Computed values

Compound; Symmetry; Case; Method; Remark; Result
(100) In₅P₂AsSb₂ surface; Imm2, No. 44; 4.4 Å film; DFT-r2SCAN; -; ionization energy 5.31 eV
AgPt₄; R3̄m, No. 166; -; DFT-PBEsol; -; computed E_gap 0.00 eV
MoW₃Ta₄; Pmmm, No. 47; niobium at the tantalum position (next to 4 Mo and 4 W), 1 in 16; DFT-HSE06; -; density of states N(E) averaged over approximately E_F ± 0.4 eV 0.655 states/eV per atom
MnBiS2Br; C2/m; (100) surface, 12.5 Å film; DFT (LDA); not the ground state; net magnetic moment μ 1.00 μ_B/atom